At the PBEsol level, ordered CdS0.5Se0.5 in R-3m, rhombohedral shows a volumetric mass density of 6.628 g/cm^3, an average nearest-neighbour interatomic distance of 2.750 Å, an a of 3.899 Å, a c of 38.36 Å and an average distance from the Cd site to its 6 nearest neighbors of 2.761 Å. According to LDA, 2H-WSe2 (+2.4% biaxial strain in (0001), no Poisson relaxation) has a strain energy E_s of 15.71 meV/atom and an average of the two in-plane principal stresses (tension taken as positive) of 5.504 GPa. At the PBEsol level, Ga2MgSiO6 in P-6m2, hexagonal (at a pressure of 3 GPa) shows a mean atomic volume of 9.8 Å^3/atom. According to r2SCAN, MoRu9 in P-6m2 (-0.5% biaxial strain in the (0001) plane) has a calculated bandgap energy of 0.00 eV.